Simulation summary

With HSE06, we obtain for substitutional As on the Ti site (As_{Ti}) in anti-CdI2-type Ti2O (substituted fraction x = 1/18) a substitutional energy of 1.4 eV.

Calculations on substitutional Cr on the Ge site (Cr_{Ge}) in Heusler Co2MnGe (substituted fraction x = 1/8) with r2SCAN (remark: doubtful: it includes the strain energy of another functional's geometry) yield a substitutional energy of 1.5 eV.

With r2SCAN, we obtain for substitutional Cd on the Zn site (Cd_{Zn}) (next to 1 Ni and 2 Zn) in Zn3NiLa2 [No. 25] (substituted fraction x = 1/12) a substitutional energy of 0.1 eV.

With r2SCAN, we obtain for substitutional Cu on the Pd site (Cu_{Pd}) in delafossite CoPdO2 [No. 166] (substituted fraction x = 1/7) a substitutional energy of 0.1 eV.

With PBEsol, we obtain for substitutional I on the Te site (I_{Te}) (next to 1 Hg, 1 Mg and 2 Zn) in ZnHgMg2Te4 [No. 6] (substituted fraction x = 1/16) a substitutional energy of 0.4 eV.

With rMS-RPBEl, we obtain for Pb substituting for Ge in stannite Cu2CdGeSe4 [I-42m] (1 in 8) (remark: doubtful: it includes the strain energy of another functional's geometry) a substitutional energy of 0.5 eV.

With r2SCAN+SOC, we obtain for substitutional Ti on the Zr site (Ti_{Zr}) in CoZr2 [No. 140] (substituted fraction x = 1/16) (remark: doubtful: it includes the strain energy of another functional's geometry) a substitutional energy of 0.1 eV.

Calculations on substitutional Cl on the S site (Cl_{S}) (site 1 of 2) in CdS [No. 59] (substituted fraction x = 1/12) with r2SCAN yield a substitutional energy of 0.9 eV.

Calculations on substitutional Sn on the Ge site (Sn_{Ge}) in CuAuSrGe2 [No. 119] (substituted fraction x = 1/10) with HSE06 yield a substitutional energy of 0.0 eV.

With PBEsol, we obtain for P substituting for Se (2-fold site) in Na2ZnGe2Se6 [Fmmm] (1 in 24) a substitutional energy of 1.8 eV.

Calculations on substitutional Au on the Mg site (Au_{Mg}) (site 3 of 3) in In4Mg9 [No. 87] (substituted fraction x = 1/27) with r2SCAN yield a substitutional energy of -0.6 eV.

Calculations on substitutional Si on the Bi site (Si_{Bi}) in Bi2ZnZr3Hf3 [No. 157] (substituted fraction x = 1/12) with BEEF-vdW (remark: doubtful: it includes the strain energy of another functional's geometry) yield a substitutional energy of -0.9 eV.

With HSE06, we obtain for substitutional In on the Rh site (In_{Rh}) in Rh3W [No. 194] (substituted fraction x = 1/18) a substitutional energy of 1.0 eV.

With r2SCAN, we obtain for substitutional C on the O site (C_{O}) in Ti6O [No. 163] (substituted fraction x = 1/6) a substitutional energy of 4.2 eV.

With r2SCAN+SOC, we obtain for Cd substituting for Sn in ZnSnSb2 [I-42d] (1 in 8) (remark: doubtful: it includes the strain energy of another functional's geometry) a substitutional energy of 0.5 eV.

Calculations on substitutional W on the Ge site (W_{Ge}) (site 2 of 2) in GeS2 [No. 43] (substituted fraction x = 1/12) with r2SCAN yield a substitutional energy of 0.8 eV.

With optPBE-vdW, we obtain for Ni substituting for P in Ag3PSe4 [Pmn21] (1 in 4) (remark: doubtful: it includes the strain energy of another functional's geometry) a substitutional energy of 0.8 eV.

With PET-OMat-S (machine-learned potential), we obtain for S substituting for As in Sr2CaNAs [Imma] (1 in 6) a substitutional energy of -0.6 eV.

Calculations on Pd substituting for Mo in 2H-MoS2 [P63/mmc] (1 in 18) with PET-OMat-S+D3(BJ) (machine-learned potential) yield a substitutional energy of 4.4 eV.

Calculations on substitutional Ti on the Mn site (Ti_{Mn}) (next to 4 Mn and 4 Sn) in SnCoMn2 [No. 216] (substituted fraction x = 1/16) with HSE06 (remark: doubtful: it includes the strain energy of another functional's geometry) yield a substitutional energy of 0.0 eV.

With r2SCAN, we obtain for Rh substituting for Si in Ta2Si [I4/mcm] (1 in 8) a substitutional energy of 0.7 eV.

With optB88-vdW, we obtain for substitutional C on the N site (C_{N}) (site 4 of 4) in ordered Hf0.125Zr0.875N [No. 12] (substituted fraction x = 1/24) (remark: doubtful: it includes the strain energy of another functional's geometry) a substitutional energy of 1.6 eV.

With PET-OMat-S (machine-learned potential), we obtain for substitutional Ge on the Al site (Ge_{Al}) in AlCo2Zr [No. 225] (substituted fraction x = 1/8) a substitutional energy of 0.3 eV.

With PBEsol, we obtain for substitutional Ni on the Zn site (Ni_{Zn}) in spinel Ga2ZnO4 [No. 227] (substituted fraction x = 1/4) a substitutional energy of 2.7 eV.